Simulation summary

Formula & Symmetry & Case & Method & Remark & Principal ⁷³Ge hyperfine value (smallest in size) [MHz] & Principal ⁷³Ge hyperfine value (middle in size) [MHz] & Principal ⁷³Ge hyperfine value (largest in size) [MHz] \\
\hline
AlN & - & complex of substitutional Ge on the Al site and substitutional Ga on the Al site, charge 0, spin 1/2, about Cs symmetry, nucleus: Ge with 4 N at 1.96 to 1.99 Å, part of the defect and with the most spin & hybrid DFT (HSE06) & this charge is never the stable one; the isotropic part lacks core polarization & -540 & -540 & -566 \\
Ge & - & complex of substitutional S and substitutional In, at the measured lattice, charge 0, spin 1/2, about C3v symmetry, nucleus: Ge with 4 Ge at 2.45 Å, 6.1 Å from the atom with the most spin, mean of 6 alike & hybrid DFT (HSE06) & the cell is far too small for this state; sensitive to the k-mesh; the isotropic part lacks core polarization & -16.9 & -17.2 & -18.4 \\
alpha-quartz GeO2 & P3121 & Al on Ge's site next to P on Ge's site, charge +1, spin 1/2, about C1 symmetry, nucleus: Ge with 4 O at 1.73 to 1.75 Å, 3.99 Å from the atom with the most spin & hybrid DFT (HSE06) & HSE06, which gave the structure, may spread the hole too far; the isotropic part lacks core polarization & 3.17 & 3.46 & 3.57 \\